DFT results

Task: estimate the r2SCAN+rVV10 result for the etch step (*O)SnF3 + HF(g) + H2O(g) → *OH + H2O(g) + SnF4(g) (HF breaking the last Sn-O back bond, with H2O as the proton's relay; once the site has reacted with 2 HF; Sn in place of the reacting Si atom; the site also has a dative bond to *OH) on α-cristobalite SiO2(101) at a single-silanol coverage of 4.9 groups/nm² (supercell cross-section 1.63 nm²) (remark: a lower adsorbed state, with the proton already passed, may exist; a proton is already shared or passed in the adsorbed state; the saddle covers only a later part of the step).
Answer: zero-point correction to the activation barrier (from the adsorbed state) 0.00 eV

Q: What does r2SCAN+rVV10 give for the reaction AsH2* + H* → AsH* + H2(g) (elimination from an adsorbed fragment; the group's H leaves with the other site's H) at two neighbouring rebonded atoms at a step's foot (Si-AsH2 and Si-H) on otherwise H-saturated Si(001)(2×1) containing rebonded SB steps (periodic surface cell, 4.73 nm²)?
A: The zero-point correction to the activation barrier is -0.11 eV.

Task: estimate the r2SCAN+rVV10 result for the reaction O-H* + O-MoO2Cl* → (O)2MoO2* + HCl (later ligand exchange; following O-H* + MoO2Cl2 → O-MoO2Cl* + HCl; the grafted Mo is bonded to one O and one OH of the surface) on amorphous InGaZnO4 with 6.9 OH per nm² (1.16 nm² cell) (remark: one patch of a glass that a learned potential made).
Answer: zero-point correction to the activation barrier -0.07 eV and zero-point correction to the reaction energy (to the separated products) -0.14 eV

Task: estimate the r2SCAN+rVV10 result for the ligand transfer F* + AlCl(CH3)2 → Cl* + AlF(CH3)2, which hands Cl to a top La atom (originally bonded to 9 F) on (0001) facet of LaF3 (1.33 nm^2 surface supercell) (remark: the saddle may be that of another motion).
Answer: zero-point correction to the activation barrier (from the adsorbed state) -0.01 eV and zero-point correction to the transition-state energy (relative to the separated reactants) 0.05 eV

Task: estimate the r2SCAN+rVV10 result for the reaction Cl* + H* → HCl(g) (recombinative desorption) at the two atoms of one dimer (Ge-Cl and Ge-H) on otherwise H-covered germanium(001)-2×1, strained by −1.5% in-plane (periodic surface cell, 2.48 nm²).
Answer: zero-point correction to the activation barrier -0.05 eV and zero-point correction to the reaction energy (to the separated products) -0.06 eV

Q: What does r2SCAN+rVV10 give for the reaction BCl3 → BCl2* + Cl* (dissociative adsorption) on adsorbate-free Ru(0001) (periodic surface cell, 1.01 nm²)?
A: The zero-point correction to the activation barrier (from the adsorbed state) is -0.01 eV, the zero-point correction to the transition-state energy (relative to the separated reactants) is -0.04 eV, the zero-point correction to the adsorption energy before reaction is -0.02 eV and the zero-point correction to the reaction energy (from the separated reactants to the product) is -0.01 eV.

Task: estimate the r2SCAN+rVV10 result for the reaction GeH2* → GeH* + H* (decomposition of an adsorbed fragment; the group's H moves to a surface Ge atom that is bonded to its site) bridging neighbouring atoms of two dimers in one row (Ge and Ge) on otherwise adsorbate-free Si(001)-(2×1) capped by one monolayer of Ge (periodic surface cell, 2.36 nm²) (remark: the reference surface relaxed to a lower form).
Answer: zero-point correction to the activation barrier -0.10 eV and zero-point correction to the reaction energy -0.02 eV

Q: What does r2SCAN+rVV10 give for the etch step (*C)3SiH + H(g) → (*C)2SiH2 + *C• (H• breaking the Si-C back bond, from the Si side) on H-terminated 4H-SiC(0001) (one H per surface Si atom) (supercell cross-section 0.98 nm²) (remark: on the hexagonally stacked one of this polytype's two terraces)?
A: The zero-point correction to the activation barrier (from the adsorbed state) is 0.13 eV, the zero-point correction to the transition-state energy (relative to the separated reactants) is 0.13 eV, the zero-point correction to the adsorption energy before reaction is 0 eV and the zero-point correction to the reaction energy (from the separated reactants to the product) is 0.19 eV.

Task: estimate the r2SCAN+rVV10 result for the reaction GaH(g) + H* → GaH2* (insertion in a surface bond) at a surface Al atom on H-precovered AlN(0001) (3/4 ML H, 1.00 nm² supercell).
Answer: zero-point correction to the activation barrier (from the adsorbed state) -0.05 eV, zero-point correction to the transition-state energy (relative to the separated reactants) 0.08 eV, zero-point correction to the adsorption energy before reaction 0.13 eV and zero-point correction to the reaction energy (from the separated reactants to the product) 0.13 eV

Task: estimate the r2SCAN+rVV10 result for the reaction GeH4(g) → GeH3* + H* (dissociative adsorption; GeH3 goes to the Sn atom and H to the Ge atom) at neighbouring atoms of two dimers in one row (bare Ge and bare Sn) on 2×1-reconstructed clean Ge(001) (periodic surface cell, 2.56 nm²).
Answer: zero-point correction to the activation barrier (from the adsorbed state) -0.06 eV, zero-point correction to the transition-state energy (relative to the separated reactants) -0.04 eV, zero-point correction to the adsorption energy before reaction 0.02 eV and zero-point correction to the reaction energy (from the separated reactants to the product) 0.03 eV

Q: What does r2SCAN+rVV10 give for the reaction BH3(g) → BH2* + H* (dissociative adsorption; BH2 goes to the Sn atom and H to the Si atom) at the two atoms of one dimer (bare Si and bare Sn) on 2×1-reconstructed clean Si(001) (periodic surface cell, 2.36 nm²)?
A: The zero-point correction to the activation barrier (from the adsorbed state) is -0.06 eV, the zero-point correction to the transition-state energy (relative to the separated reactants) is 0.04 eV, the zero-point correction to the adsorption energy before reaction is 0.10 eV and the zero-point correction to the reaction energy (from the separated reactants to the product) is 0.07 eV.

Q: What does r2SCAN+rVV10 give for the etch step (*F)3(*O)2(*OH)HfF → the surface without it + HfF4(g) (HfF4 leaving; once the site has reacted with 4 HF) on clean amorphous HfO2 surface (1.19 nm^2 surface supercell) (remark: one patch of a glass that a learned potential made; the saddle covers only part of the step)?
A: The zero-point correction to the activation barrier is -0.05 eV.